Compound & Case & Method & Remark & ¹⁷O NMR quadrupolar coupling parameter C_Q [MHz] \\
\hline
low-density a-InGaZnO$_{4}$ (ρ = 4.75 g/cm³) & O atom (bonded to 1 In, 1 Ga and 1 Zn; 3.52 Å from the defect) at interstitial H (charge +1; as a hydroxyl; nearest metals Ga at 2.5 Å, Ga at 2.5 Å, Zn at 2.6 Å, In at 2.9 Å and In at 3.2 Å) & LAK on r²SCAN geometries & such values missed their lab check; a learned potential made the glass; the structure isn't a minimum in HSE06 & 4.77 \\